DFT results

When WMo2S5 (Cm) is calculated with r2SCAN+rVV10, the computed band gap is 0.54 eV.